First-principles data

Task: estimate the transition-state theory on rev-vdW-DF2//r2SCAN+rVV10 result for HfCl4 adsorbed on a full inhibitor layer of diethyl sulfide (bound by Et2S → C2H5S* + C2H5*; 2.7 per nm²), less one molecule per cell, on clean tungsten (110) surface (1.48 nm² periodic slab, gas held at 10 Pa) (remark: not checked against measurements; with estimated vibrations).
Answer: log10 of the equilibrium fractional coverage of the molecular (non-dissociated) precursor state at 250 °C, ignoring its reactions 0.0

Q: What does transition-state theory on ωB97M-V//r2SCAN+rVV10 give for tricarbonyl(trimethylenemethane)ruthenium adsorbed on a full inhibitor layer of tris(dimethylamino)(methyl)silane (bound by SiMe(NMe2)3 + H* → SiC5H15N2* + C2H7N; 1.4 per nm²), less one molecule per cell, on amorphous SiO2 with 4.1 OH per nm² (1.45 nm² cell, gas at 10 Pa) (remark: not checked against measurements; one patch of a glass that a learned potential made; the slab has a lower form; with estimated vibrations)?
A: The log10 of the equilibrium fractional coverage of the molecular (non-dissociated) precursor state at 250 °C, ignoring its reactions is -6.3.

Task: estimate the transition-state theory on HSE06-D3(BJ)//r2SCAN+rVV10 result for WCl5 adsorbed on a full inhibitor layer of bis(dimethylamino)dimethylsilane (bound by SiMe2(NMe2)2 + H* → SiC4H12N* + C2H7N; 1.8 per nm²), less one molecule per cell, on amorphous Al$_{2}$O$_{3}$ with 7.2 OH per 100 Å² of surface (1.11 nm² periodic slab, gas held at 10 Pa) (remark: not checked against measurements; one patch of a glass that a learned potential made; the slab has a lower form; with estimated vibrations).
Answer: log10 of the equilibrium fractional coverage of the molecular (non-dissociated) precursor state at 400 °C, ignoring its reactions -0.1

Task: estimate the transition-state theory on optB88-vdW//r2SCAN+rVV10 result for MoOCl4 adsorbed on clean copper (100) surface (1.01 nm² periodic slab, gas held at 10 Pa) (remark: not checked against measurements; a structure isn't fully relaxed).
Answer: log10 of the equilibrium fractional coverage of the molecular (non-dissociated) precursor state at 250 °C, ignoring its reactions 0.0

Q: What does transition-state theory on rev-vdW-DF2//r2SCAN+rVV10 give for tetrakis(ethylmethylamido)hafnium adsorbed on a full inhibitor layer of aniline (bound by aniline → C6H6N* + ½ H2; 1.9 per nm²), less one molecule per cell, on clean ruthenium (0001) surface (1.57 nm² periodic slab, gas held at 10 Pa) (remark: not checked against measurements; with estimated vibrations)?
A: The log10 of the equilibrium fractional coverage of the molecular (non-dissociated) precursor state at 250 °C, ignoring its reactions is 0.0.

Q: What does transition-state theory on ωB97M-V//r2SCAN+rVV10 give for HfI4 adsorbed on amorphous Si$_{3}$N$_{4}$ with surface densities of 4.3 NH$_{2}$ and 4.3 NH per nm² (1.16 nm² periodic slab, gas held at 10 Pa) (remark: not checked against measurements; includes a surface proton's move; one patch of a glass that a learned potential made; the slab has a lower form)?
A: The log10 of the equilibrium fractional coverage of the molecular (non-dissociated) precursor state at 250 °C, ignoring its reactions is 0.0.

Task: estimate the transition-state theory on r2SCAN+rVV10 result for tetrakis(tert-butoxo)hafnium adsorbed on a full inhibitor layer of aniline (bound by aniline + OH* → C6H6N* + H2O; 4.2 per nm²), less one molecule per cell, on amorphous HfO$_{2}$ with 6.7 OH per 100 Å² of surface (1.19 nm² periodic slab, gas held at 10 Pa) (remark: not checked against measurements; crowded by its periodic images; one patch of a glass that a learned potential made; with estimated vibrations).
Answer: log10 of the equilibrium fractional coverage of the molecular (non-dissociated) precursor state at 250 °C, ignoring its reactions -6.8

Task: estimate the transition-state theory on rev-vdW-DF2//r2SCAN+rVV10 result for MoF6 adsorbed on a full inhibitor layer of acetic acid (bound by AcOH → C2H3O2* + ½ H2; 5.6 per nm²), less one molecule per cell, on bare (100) face of TiN (1.78 nm² periodic slab, gas held at 10 Pa) (remark: not checked against measurements; with estimated vibrations).
Answer: log10 of the equilibrium fractional coverage of the molecular (non-dissociated) precursor state at 400 °C, ignoring its reactions 0.0